DFT results

## NbHf3C2N2 (space group #8), -1.5% axial strain in the [001] direction
PET-MAD-S 1.6 (machine-learned potential) results
cell volume per atom: 12 Å^3/atom